α-cristobalite SiO2(101) with 4.9 single silanols per nm², band of the Si-O stretch of OH bonded to Ga and Si (mixed with the Si-O stretch of OH bonded to Hf and Si; one mode per cell) at the reacting site after the step Ga-O-H* + HfCl4 → Ga-O-HfCl3* + HCl (earlier: GaMe3 binds at O-H and loses Me as CH4, then H2O replaces the grafted group's Me with OH, releasing CH4 (twice)), 1.6 nm² cell
functional: rev-vdW-DF2
remark: not checked against measurements; the product may have lower forms
IR intensity per cell with the field normal to the surface: 13 km/mol